DFT results

With r2SCAN meta-GGA, we obtain for Ga at the In position (Ga_{In}) in ZrRhNiIn (space group F-43m) (substitution level 1/8) a ΔE_sub of -0.27 eV.
Calculations on Ga substituting for Si (12-fold site) in Ti10Si7 (space group P-31m) (1 in 14) with HSE06 hybrid DFT yield a ΔE_sub of 0.95 eV.
With r2SCAN meta-GGA, we obtain for Zn at the Ga position (Zn_{Ga}) in D03 Fe3Ga (space group Fm-3m) (substitution level 1/8) a ΔE_sub of 0.43 eV.
Calculations on Te at the P position (Te_{P}) (site 2 of 2) in Ga4NP3 (space group Pmm2) (substitution level 1/12) with r2SCAN meta-GGA yield a ΔE_sub of 1.16 eV.